Simulation summary

Sn5GeAs6 (Cm) by PET-MAD-S 1.6+D3(BJ) (machine-learned potential) -> E_f -0.06 eV atom⁻¹
Al6AsN5 (P31m) by rMS-RPBEl (remark: doubtful: it includes the strain energy of another functional's geometry) -> E_f -1.01 eV atom⁻¹
Sn2Si3 (R3m) by optB88-vdW (remark: doubtful: it includes the strain energy of another functional's geometry) -> E_f 0.16 eV atom⁻¹
In2LiPtTi2 (P-6m2) by HSE06 hybrid DFT -> E_f -0.38 eV atom⁻¹
Ga8As7Sb (P-4m2) by DFT (PBEsol) -> E_f -0.28 eV atom⁻¹
SrCaO2 (R-3m) by vdW-DF2 -> E_f -3.26 eV atom⁻¹
La2Ru4ZnSi3 (P-4m2) by r2SCAN+SOC -> E_f -0.68 eV atom⁻¹
Ti2S3Se (P-3m1) by rVV10 -> E_f -1.35 eV atom⁻¹